DFT results

compound & system & functional & remark & QTAIM atomic charge of O [e] \\
\hline
O interstitial in a monoclinic HfO2(010) stack sandwiched between TiN(001) electrodes, with 7.5 more O atoms per nm² & in the terminating plane of the electrode at interface 2, density 9.4×10¹³ cm⁻² & LAK & one site in one model; the defect moves or rebonds away from this site & -1.31 \\